First-principles data

orthorhombic AgAsS [#62]
functional: r²SCAN+D4, averaged at 300 K
average effective mass of holes: 0.27 mₑ